Formula; Symmetry; Functional; Volume per atom [Å^3/atom]
C7H13NO8; P21; r²SCAN+rVV10; 8.4
Hf₃NiCu₂Al₃; P6̄2m; r2SCAN meta-GGA; 15.8